First-principles data

crystal & case & theory & remark & result \\
\hline
amorphous SiO2 surface model (OH coverage = 4.1 nm⁻²) & band of the bend of OH bonded to Si (mixed with the motion of the slab's own bonds; the higher in wavenumber of 2 such; one mode per cell) at the reacting site before the step O-H* + SiHCl3 → O-SiHCl2* + HCl, computational cell 1.5 nm² in area & PBEsol & not checked against measurements; one small patch, and a learned potential made the glass; less sure, as it couples to atoms that were held; rough, from few k-points & infrared intensity per cell, sum of the two in-plane polarizations 280 km/mol \\
Si(110) slab with H atoms on the remaining surface sites & band of the rock of SiH3 bonded to Si (2 modes per cell) at the reacting site after the step Si2H6(g) → Si2H5* + H* (at two bonded surface atoms (bare Si and bare Ge)), computational cell 1.3 nm² in area & r2SCAN+rVV10 & not checked against measurements; the product may have lower forms & IR band intensity per simulation cell (electric field along the surface normal) 9.8 km/mol \\